{"compound": "BaAuS6", "space_group": "P-1, no. 2", "method": "r²SCAN+rVV10 shifted to the HSE06 gap", "refractive index at 589 nm (at 34° from c)": 3.21, "refractive index at 589 nm (at 37° from b)": 2.55, "refractive index at 589 nm (at 51° from a)": 2.69}
{"compound": "BeAl2O4", "space_group": "Pnma", "method": "r²SCAN shifted to the HSE06 gap", "refractive index at 589 nm (along a)": 1.70, "refractive index at 589 nm (along b)": 1.71, "refractive index at 589 nm (along c)": 1.70, "experimental value": "refractive index = 1.748 (chrysoberyl, natural mineral)"}
{"compound": "C10H8N2O4Zn", "space_group": "P-1, no. 2", "method": "r²SCAN+rVV10 shifted to the HSE06 gap", "refractive index at 589 nm (at 45° from c)": 1.74, "refractive index at 589 nm (at 22° from b)": 1.86, "refractive index at 589 nm (at 31° from a)": 2.06}
{"compound": "CsTlCoBr4", "space_group": "P21/m, no. 11", "method": "r²SCAN+U+rVV10 shifted to the HSE06 gap", "refractive index at 589 nm (along b)": 1.92, "refractive index at 589 nm (at 49° from a)": 1.95, "refractive index at 589 nm (at 26° from c)": 1.97}
{"compound": "LiBeGaCl4", "space_group": "P21/m, no. 11", "method": "r²SCAN+rVV10 shifted to the HSE06 gap", "refractive index at 589 nm (at 6° from a)": 1.88, "refractive index at 589 nm (along b)": 1.90, "refractive index at 589 nm (nearly perpendicular to the ab plane)": 1.94}
{"compound": "CuScTe2", "space_group": "R3m", "method": "r²SCAN+rVV10 shifted to the HSE06 gap", "refractive index at 589 nm (across c)": 4.37, "refractive index at 589 nm (along c)": 3.76}
{"compound": "CsRbAuCl", "space_group": "R3m, no. 160", "method": "r²SCAN+rVV10 shifted to the HSE06 gap", "refractive index at 589 nm (across c)": 1.98, "refractive index at 589 nm (along c)": 1.94}
{"compound": "Y2AgAuS4", "space_group": "P-6m2, no. 187", "method": "r²SCAN+rVV10 shifted to the HSE06 gap", "refractive index at 589 nm (across c)": 2.33, "refractive index at 589 nm (along c)": 2.60}